{"formula": "quartz (O₂Si)", "sg": "P3₂21", "case": "point defect P_O, charge 0, C1 symmetry", "xc": "HSE06 at r²SCAN's lattice", "mean separation of the defect's phosphorus atom from 2 neighbouring silicon atoms [angstrom]": 2.161}
{"formula": "the aqueous equilibrium [In(OH)(H2O)5]²⁺ ⇌ [In(OH)2(H2O)4]⁺ + H⁺", "xc": "r²SCAN-D4/SMD//B3LYP-D4 with no outer waters and a literature proton hydration energy", "remark": "the same calculation in ωB97M-V/SMD missed its lab check; the method's mean absolute error on like measurements is 4.0 log units", "pKa (25 °C)": 1.8}
{"formula": "gas-phase reaction Si(CH3)2(N(CH3)2)2 + Si(OH)(OSiH3)3 → Si(CH3)2(N(CH3)2)(OSi(OSiH3)3) + HN(CH3)2", "case": "second reactant: a molecular model of a lone silanol; surface modeled: silica", "xc": "PW6B95-D3(BJ)//ωB97X-D3(BJ)", "remark": "not checked against measurements; part of the path wasn't followed, so the barrier may be higher", "enthalpy of the singlet transition state relative to the separated reactants at 298 K [kJ mol⁻¹]": 14.1}
{"formula": "O in place of one Al atom in the top plane of the Al-terminated Al3Ti(110) surface", "case": "O relaxes off the site", "xc": "RPBE on rescaled rev-vdW-DF2 geometries", "remark": "the same calculation in rev-vdW-DF2 missed its lab check on pure metals", "substitutional formation energy E_f (μ_O from gaseous H₂O minus H₂, μ_Al from bulk solid Al) [eV]": -0.16, "impurity segregation energy, E(this site) − E(same site type 5.4 Å deep) [eV]": -2.05}
{"formula": "the gas-phase addition MoOF4 + N2H4 → Mo(NH2NH)(OH)F4", "xc": "ωB97X-D3(BJ)", "first reactant's Hirshfeld charge on molybdenum [e]": 1.13, "separation between the H and N atoms of the second reactant's reacting bond [angstrom]": 1.02, "BO_Mayer(H–N) of the reacting bond in reactant 2": 0.99}
{"formula": "bare W(110)", "case": "MoF6 adsorbed, 1.13 nm² cell", "xc": "transition-state theory on rev-vdW-DF2//r²SCAN+rVV10", "remark": "this method missed its lab check on desorption", "Arrhenius activation energy for molecular desorption (250 °C) [eV]": 2.51, "common logarithm of k_des in s⁻¹ for the molecularly adsorbed species leaving intact at 150 °C": -13.5, "common logarithm of k_des in s⁻¹ for the molecularly adsorbed species leaving intact at 250 °C": -7.8, "common logarithm of k_des in s⁻¹ for the molecularly adsorbed species leaving intact at 350 °C": -3.9, "common logarithm of k_des in s⁻¹ for the molecularly adsorbed species leaving intact at 450 °C": -1.2}
{"formula": "ferroelectric orthorhombic O₂Zr", "case": "point defect Cl_O, on the 4a site with 3 Zr + 1 O neighbours at a mean 2.23 Å, with the pure elements as reservoirs", "xc": "HSE06", "remark": "not checked against measurements", "defect formation energy at mid-gap [eV]": 3.46, "favoured charge state with the Fermi energy at the middle of the band gap [e]": 1, "E_form at the VBM (q = +1) [eV]": 0.69, "E_form at the VBM (q = 0) [eV]": 5.66, "E_form at the VBM (q = -1) [eV]": 10.63}
{"formula": "Ti-substituted Hf₀.₅Zr₀.₅O₂ with the tetragonal P42/nmc structure and an Ti cation fraction of 6.25%", "case": "clamped to the polar phase's (111) plane at -3% biaxial strain, in its own lowest orientation, one quasi-random Hf15Zr15Ti2O64 cell", "xc": "PBEsol", "remark": "not checked against measurements; the tetragonal cell is distorted, and is tetragonal only on average", "tr(ε_∞)/3": 5.30}
{"formula": "nickeline (AsNi)", "sg": "P6₃/mmc", "xc": "LAK", "remark": "not checked against measurements; the lattice has imaginary phonons at 295 K in one or more functionals", "ρλ along the a axis at constant λ [×10⁻¹⁶ Ω m²]": 9.43, "product of bulk resistivity and electron mean free path for current along c, with constant mean free path [×10⁻¹⁶ Ω m²]": 8.03, "(ρ₀λ)_avg, average over transport directions, constant mean free path [×10⁻¹⁶ Ω m²]": 8.91}
{"formula": "GaInO₄Zn", "sg": "P2/m", "case": "point defect Mn_Ga, Ga and Zn ordered in rows, charge +2, spin 1, about Cs symmetry, nucleus: O with 1 Mn at 1.82 Å and 3 In at 2.27 to 2.34 Å, 1.82 Å from the atom with the most spin", "xc": "r²SCAN on HSE06 geometries", "¹⁷O C_Q [MHz]": -4.11, "net unpaired spin inside the atomic Voronoi polyhedron [electrons]": 0.038}
{"formula": "reaction Ir(MeCp)(cod)* → Ir(MeCp)* + cod* on Ir(111)", "case": "cod: 1,5-cyclooctadiene", "xc": "harmonic transition-state theory on r²SCAN+rVV10//rev-vdW-DF2", "remark": "the same calculation in rev-vdW-DF2 missed its lab check on barriers; DFT didn't follow the whole path", "200 °C forward rate constant, log10(k/s⁻¹)": -3.5, "300 °C forward rate constant, log10(k/s⁻¹)": -0.5, "400 °C forward rate constant, log10(k/s⁻¹)": 1.6, "log10 of the reverse reaction rate per site in s⁻¹ at unit coverages and 300 °C": -22.3, "log10 of the reaction probability per gas-surface collision at 300 °C": -4.0}
{"formula": "amorphous SiOCN with 11% H (modelled as Si40O40N18C10H14)", "case": "one H2 molecule, at one cell's bottleneck, in a ring of 7 Si, 2 N and 5 O atoms, centred 1.76 Å from the nearest atom of the undisturbed glass, closest contact H to O 2.10 Å", "xc": "r²SCAN+rVV10", "remark": "not checked against measurements; the glass is a bond-switching model", "permeation activation energy E_P (maximum along the most favorable pathway through the glass, measured from the free gas) [eV]": 0.95, "diffusion barrier (highest point on the lowest-barrier path through the glass, relative to the lowest-energy site) [eV]": 1.08, "change in the permeation barrier due to zero-point motion [eV]": 0.15}